crystal & symmetry & system & method & remark & result \\
\hline
alpha-ZnCl$_2$ & - & (110)-oriented surface, d$_{slab}$ = 8.3 Å & PBE & - & average nearest-neighbor distance 2.229 angstrom; z$_{max}$ − z$_{min}$ of the slab's atomic positions 7.668 angstrom; minimum distance between any two atoms 2.118 angstrom \\
ZnSnN2 & Pca21 & (100) surface, 14.8 Å film & PBE & - & average nearest-neighbor distance 2.022 angstrom; z$_{max}$ − z$_{min}$ of the slab's atomic positions 12.78 angstrom; minimum distance between any two atoms 1.904 angstrom \\
orthorhombic CuS & Cmcm, No. 63 & (001)-oriented surface, d$_{slab}$ = 21.9 Å & PBE & - & average nearest-neighbor distance 2.213 angstrom; z$_{max}$ − z$_{min}$ of the slab's atomic positions 19.13 angstrom; minimum distance between any two atoms 2.125 angstrom \\
ilmenite SnZnO$_3$ & - & (0001)-oriented surface, d$_{slab}$ = 14.3 Å & PBE & - & average nearest-neighbor distance 2.021 angstrom; z$_{max}$ − z$_{min}$ of the slab's atomic positions 12.21 angstrom; minimum distance between any two atoms 1.913 angstrom \\
AgSrAs & P6$_3$/mmc, No. 194 & (11-20)-oriented surface, d$_{slab}$ = 4.4 Å & r2SCAN & - & average nearest-neighbor distance 2.758 angstrom; z$_{max}$ − z$_{min}$ of the slab's atomic positions 2.348 angstrom; minimum distance between any two atoms 2.575 angstrom \\
C14 Mn$_2$Ta & - & (10-10)-oriented surface, d$_{slab}$ = 8.2 Å & PBEsol & doubtful & average nearest-neighbor distance 2.381 angstrom; z$_{max}$ − z$_{min}$ of the slab's atomic positions 6.596 angstrom; minimum distance between any two atoms 2.113 angstrom \\
strontianite (SrCO3) & Pnma & (001) surface, 4.3 Å film & PBE & - & average nearest-neighbor distance 1.531 angstrom; z$_{max}$ − z$_{min}$ of the slab's atomic positions 3.811 angstrom; minimum distance between any two atoms 1.296 angstrom \\
GaInPAs & R3m, No. 160 & (11-20)-oriented surface, d$_{slab}$ = 8.3 Å & PBE & - & average nearest-neighbor distance 2.461 angstrom; z$_{max}$ − z$_{min}$ of the slab's atomic positions 7.176 angstrom; minimum distance between any two atoms 2.382 angstrom \\
CsCl-type RuSi & - & (110)-oriented surface, d$_{slab}$ = 4.2 Å & PBE & - & average nearest-neighbor distance 2.473 angstrom; z$_{max}$ − z$_{min}$ of the slab's atomic positions 2.021 angstrom; minimum distance between any two atoms 2.473 angstrom \\
In$_3$P$_2$As & Imm2, No. 44 & (100)-oriented surface, d$_{slab}$ = 6.3 Å & LDA & - & average nearest-neighbor distance 2.527 angstrom; z$_{max}$ − z$_{min}$ of the slab's atomic positions 4.766 angstrom; minimum distance between any two atoms 2.495 angstrom \\
Ti$_2$SiSn & Pmn2$_1$, No. 31 & (100)-oriented surface, d$_{slab}$ = 5.7 Å & PBE & - & average nearest-neighbor distance 2.651 angstrom; z$_{max}$ − z$_{min}$ of the slab's atomic positions 4.503 angstrom; minimum distance between any two atoms 2.596 angstrom \\
AuW & Pm-3m, No. 221 & - & PBEsol & - & average nearest-neighbor distance 2.773 angstrom; mean separation ⟨d⟩ between tungsten and its 8 closest neighbors 2.773 angstrom; mean separation ⟨d⟩ between gold and its 8 closest neighbors 2.773 angstrom \\